DFT results

Formula	Case	Method	Remark	Result
amorphous In–O (40 at.% In and 60 at.% O)	substitutional S impurity at the O site	HSE06	this method missed its lab check; a learned potential made the glass; only 2 of 6 sites gave a value	standard deviation of the vertical 0 → +1 trap level above the valence band edge, taken over sites 0.12 eV
amorphous Zn41In32Si27 oxide	-	r²SCAN	a learned potential made the glass	ε(0) 10.887
amorphous Ag20Ge12Si11S57	-	r²SCAN+rVV10	a learned potential made the glass	density 3.87 g cm⁻³
amorphous silicon aluminum oxynitride (Al/(Si+Al) = 0.44, N/(N+O) = 0.11)	-	HSE06	a learned potential made the glass	theoretical band gap (tail states included) 4.779 eV